OH/H-terminated Si(100)-(2×1) (one of each per dimer, all OH on the same side of the dimer row), O atom (in a molecule with no bond to the surface; bonded to C; accepting 2 H bonds from O) of intact adsorbed benzaldehyde, adsorbed at an areal density of 0.85/nm² by r2SCAN ΔSCF on r2SCAN+rVV10 geometries (remark: not checked against measurements; the surface is metastable, as it has a lower form; at best metastable, as a reacted form is lower; less sure, as electrons probably drifted into a level that the hole pulls down) -> core-level O 1s binding-energy shift (relative to O bonded to C in gaseous benzaldehyde) -0.12 eV, final-state (screening) part of the O 1s shift (relative to O bonded to C in gaseous benzaldehyde) -1.45 eV
bare, unpassivated (100) TiN, O atom (in CO; bonded to C) of the adsorbed product of the step CoCp(CO)2 → Co(C5H5)(CO)* + CO*, adsorbed at an areal density of 0.86/nm² by PBEsol ΔSCF on r2SCAN+rVV10 geometries (remark: not checked against measurements; the product may have lower forms) -> E_B(O 1s) plus adsorbate-free surface work function, minus E_B of O bonded to C in gaseous CoCp(CO)2 -3.11 eV
wurtzite BeO (P63mc), B on Be's site next to interstitial H, charge 0, atom: O with 1 B at 1.52 Å and 3 Be at 1.67 to 1.73 Å, 1.5 Å from the defect by HSE06 ΔSCF on r2SCAN geometries (remark: such values missed their lab check) -> ΔE_B(O 1s) relative to the perfect crystal 0.78 eV
amorphous indium-gallium oxide (3:1 In:Ga), O atom (neighbours Ga at 1.93 Å (which has 4 O), In at 2.20 Å (5 O), In at 2.37 Å (5 O), In at 2.42 Å (6 O); 3.18 Å from the defect) at an O vacancy (charge 0; the missing O was bonded to 2 In and 2 Ga; nearest metals Ga at 1.7 Å, In at 2.3 Å, Ga at 2.4 Å, In at 2.5 Å and Ga at 3.5 Å) by LAK ΔSCF on r2SCAN geometries (remark: not checked against measurements; a learned potential made the glass; the structure isn't a minimum in HSE06; it may ionize in a larger cell) -> O 1s BE shift vs. mean O BE of the defect-free film 0.64 eV
Si4O5N2 on Si(001), O atom (bonded to 2 Si at 1.62 to 1.68 Å with an angle of 129°; 2.1 Å from the defect's centre; 5.3 Å into the amorphous Si4O5N2 from the other interface) at a Si dangling bond (backed by two N and one O) with added Cl (charge 0; 4.2 Å into the amorphous Si4O5N2 from the interface) in a stack by PBEsol ΔSCF on HSE06 geometries (remark: atoms' shifts narrowly missed their lab check; one small model of the interface) -> O 1s core-level shift relative to the same atom in the defect-free structure 0.25 eV, O 1s binding-energy shift excluding final-state screening, vs. the same atom with no defect 0.28 eV, final-state (screening) contribution to the O 1s binding energy shift relative to the same atom in the defect-free structure -0.03 eV
amorphous gallium-zinc oxide (1:1 Ga:Zn), random atom, defect-free by LAK ΔSCF on r2SCAN geometries (remark: not checked against measurements; a learned potential made the glass) -> O 1s BE shift vs. the defect-free film's O mean (average of 64 sites) -0.07 eV, minimum ΔE_B(O 1s) over 64 sites, referenced to the mean for O in the defect-free film -1.07 eV, O 1s chemical shift with respect to the average O 1s binding energy in the defect-free film, highest of 64 sites 0.51 eV, site-to-site variation (1σ) in the O 1s core-level shift across 64 sites 0.35 eV, average O 1s BE shift for the 27 sites with 2 Ga and 1 Zn nearest neighbors (vs. the O mean in the defect-free film) -0.03 eV, average O 1s BE shift for the 5 sites with 2 Ga and 2 Zn nearest neighbors (vs. the O mean in the defect-free film) -0.11 eV
monoclinic hafnium dioxide, defect pair of Nb incorporated on the Hf sublattice and La incorporated on the Hf sublattice, charge 0, atom: O with 1 Nb at 1.95 Å and 2 Hf at 2.13 to 2.18 Å, 1.9 Å from the defect by PBEsol ΔSCF on r2SCAN geometries (remark: such values missed their lab check) -> O 1s binding energy shift with respect to the corresponding site in the pristine bulk 0.37 eV, ΔE_B(O 1s) relative to the perfect-crystal O site average 0.13 eV
amorphous indium-gallium oxide (1:5 In:Ga), O atom (of a hydroxyl; neighbours Ga at 1.84 Å (which has 4 O), In at 2.15 Å (6 O); H at 0.987 Å; 0.99 Å from the defect) at interstitial H (charge +1; as a hydroxyl; nearest metals Ga at 2.2 Å, Ga at 2.5 Å, In at 2.6 Å, Ga at 2.8 Å and Ga at 3.0 Å) by HSE06 ΔSCF on r2SCAN geometries (remark: a learned potential made the glass; without the cell's charged background, about 0.2 eV higher per unit of positive charge) -> O 1s BE shift vs. mean O BE of the defect-free film 1.42 eV